First-principles data

* ordered MoS$_{1.75}$Se$_{0.25}$ [No. 6], Cr dopant on a Mo site (Cr$_{Mo}$) (site 3 of 4), 1 out of 8: DFT (PBEsol) (remark: doubtful: it includes the strain energy of another functional's geometry) substitution energy 0.8 eV
* InScYN$_{3}$ [No. 107], Si dopant on a N site (Si$_{N}$) (next to 4 In, 1 Sc and 1 Y), 1 out of 15: r2SCAN meta-GGA substitution energy 4.3 eV